Calculated properties

| Formula | Space group | Theory | Reuss bulk modulus at 300 K by a learned potential [GPa] |
|---|---|---|---|
| Cu4LiP2 | P42/mnm | a learned potential, Reuss's bound at 300 K, on a structure that the potential relaxed and DFT didn't | 95.2 |
| C40 NbGe2 | - | a learned potential, Reuss's bound at 300 K, on a structure that the potential relaxed and DFT didn't | 147.6 |
| Hf6N | R-3 | PET-OMAD, Reuss's bound at 300 K (on a structure that the potential relaxed and DFT didn't) | 115 |
| TcLaSi2 | Cmcm | a learned potential, Reuss's bound at 300 K, on a structure that the potential relaxed and DFT didn't | 109.3 |
| Ni2CoMgB2 | P6222 | a learned potential, Reuss's bound at 300 K, on a structure that the potential relaxed and DFT didn't | 188.1 |
| Ba2Tl2O3 | I213 | a learned potential, Reuss's bound at 300 K, on a structure that the potential relaxed and DFT didn't | 53.2 |
| La3LiSb2Te2 | P4/mmm | a learned potential, Reuss's bound at 300 K, on a structure that the potential relaxed and DFT didn't | 51.1 |
| Bi2CdPd5Mg2 | R3m | a learned potential, Reuss's bound at 300 K, on a structure that the potential relaxed and DFT didn't | 104.7 |
| WSiSb | C2/m | PET-OMAD, Reuss's bound at 300 K (on a structure that the potential relaxed and DFT didn't) | 131 |
| ZnHg2Tm | Fm-3m | a learned potential, Reuss's bound at 300 K, on a structure that the potential relaxed and DFT didn't | 73.9 |
| Hg2Au5MgPr2 | R-3m | a learned potential, Reuss's bound at 300 K, on a structure that the potential relaxed and DFT didn't | 90.8 |
| TiZrGe2 | Cmcm | a learned potential, Reuss's bound at 300 K, on a structure that the potential relaxed and DFT didn't | 117.8 |
| Pa7As | Fm-3m | PET-OMat, Reuss's bound at 300 K, on a structure that the potential relaxed and DFT didn't | 95.1 |
| Pd5KP3 | Cmcm | a learned potential, Reuss's bound at 300 K, on a structure that the potential relaxed and DFT didn't | 100.3 |
| TbTeBr | Pnma | a learned potential, Reuss's bound at 300 K, on a structure that the potential relaxed and DFT didn't | 62.5 |
| Nb3Y2Ge4 | P21/c | a learned potential, Reuss's bound at 300 K, on a structure that the potential relaxed and DFT didn't | 135.8 |